Computed values

intermetallic Zr3Ti2Ir3 (P6_3/mcm) by r2SCAN meta-GGA -> plasma frequency 2.43 eV, square root of the mean-square Fermi velocity 2.18 ×10⁵ m/s, ρ_0λ product 20.3 ×10⁻¹⁶ Ω m², lowest plasma frequency ω_p 1.91 eV, Drude plasma energy (maximum over directions) 3.22 eV, product of bulk resistivity and mean free path (ρ_0λ) along the optimal axis 13.0 ×10⁻¹⁶ Ω m²
Rb2MnO3 (Cmcm) by r2SCAN+U shifted to the HSE06 gap -> refractive index at 589 nm for light polarized along a 1.88, b-axis refractive index at 589 nm 1.91, refractive index along the c axis at 589 nm 2.04
intermetallic Sc2MoAl3 (R-3m) by r2SCAN meta-GGA -> real relative permittivity (n² − k²) at 633 nm 1.8, ε″(633 nm) 18
CaFeIrP2 (I-4m2) by r2SCAN meta-GGA (remark: metallic, and in good metals electrons carry most of the heat) -> K/G 1.53, speed of longitudinal sound waves 4.60 km/s, transverse sound velocity 2.71 km/s, average speed of sound 3.01 km/s, Debye temperature (Θ_D) 358 K, theoretical minimum κ_L 0.89 W/m·K
titanium aluminum carbide (Ti3AlC) (Cmcm) by r2SCAN meta-GGA -> plasma frequency 3.64 eV, square root of the mean-square Fermi velocity 3.27 ×10⁵ m/s, ρ_0λ product 13.0 ×10⁻¹⁶ Ω m², lowest plasma frequency ω_p 1.91 eV, Drude plasma energy (maximum over directions) 5.07 eV, product of bulk resistivity and mean free path (ρ_0λ) along the optimal axis 7.05 ×10⁻¹⁶ Ω m²
barium strontium manganese sulfide (BaSr2MnS4) (Cmcm) by r2SCAN+rVV10 -> computed lowest direct bandgap 2.10 eV
AsSbSr (P2_1/m) by r2SCAN+rVV10 -> N(E_F) with SOC 0.28 per eV per atom
Y3Mg4Pt4 (Immm) by r2SCAN meta-GGA -> computed energy band gap 0.00 eV